Simulation summary

InIrZrMg (F-43m) by GGA-PBEsol -> cell volume per atom 17.6 Å³/atom
GaFeO3 (P63/mmc) by PBEsol+SOC (remark: not the ground state) -> maximum spin magnetic moment on a single atom 4.041 Bohr magnetons, max. abs. orbital moment on a single atom 0.021 Bohr magnetons; vs observed: GaFeO3 (Pc2_1n, Pna21): ordered moment = 3.9 μB (for Fe, Fe1 site)